Q: What does r2SCAN+rVV10 give for the reaction Si-O + CH3OH → Si-OCH3 + H-O of one molecule with one Si-O bond in Zn₂SiO₄ in non-crystalline form (attack at Si with 4 O nearest neighbors, breaking a typical 1.66 Å bond to O, which has 2 Si and 1 Zn neighbors and bond angles of 120° and 121° with that bond) (remark: a learned potential made the glass)?
A: The calculated HOMO–LUMO gap at Γ of the initial molecule-free cell is 2.72 eV, the calculated Eg (supercell, Γ, pre-reaction complex) is 2.66 eV and the calculated HOMO–LUMO gap of the product cell at Γ is 2.72 eV.